Computed values

formula	symmetry	theory	net spin moment [μB/atom]
orthorhombic Y-114	#36	PBE+U	0.08